{"formula": "CdHgSeS", "sg": "R3̄m, No. 166", "case": "SL with (m, n) = (2, 2)", "xc": "r²SCAN", "E_form [eV/atom]": -0.37}
{"formula": "CuInBr₄", "sg": "I4̄, No. 82", "xc": "r²SCAN", "m_e* [m_e]": 0.42}
{"formula": "Zr₂Mn₂Co₂SnPb", "sg": "Pmn2₁, No. 31", "case": "SL with (m, n) = (2, 2)", "xc": "PET-OMat-S (machine-learned potential)", "Hill shear modulus [GPa]": 73.89, "VRH Young's modulus [GPa]": 188.9, "polycrystalline Poisson's ratio ν (Hill average)": 0.278, "speed of sound (longitudinal, polycrystalline) [km s⁻¹]": 4.982, "transverse acoustic velocity v_T in polycrystalline form [km s⁻¹]": 2.761, "θ_D^el [K]": 365.2}
{"formula": "BaSrO2", "sg": "P-3m1", "case": "2 + 2 superlattice", "xc": "r2SCAN+SOC", "computed bandgap [eV]": 3.09}
{"formula": "ReGaSi", "sg": "P4/nmm", "xc": "HSE06", "computed bandgap [eV]": 0.80}
{"formula": "AlGa", "sg": "C2/m, No. 12", "case": "SL with (m, n) = (4, 4)", "xc": "PBEsol", "mean atomic volume [Å^3/atom]": 17.6}
{"formula": "niobium subcarbide", "sg": "P3̄m1, No. 164", "xc": "rSCAN", "mean atomic volume [Å^3/atom]": 14.0}
{"formula": "Cs₂BiSbTe₄", "sg": "Pm, No. 6", "case": "SL with (m, n) = (1, 1)", "xc": "rMS-RPBEl", "mean atomic volume [Å^3/atom]": 42.0}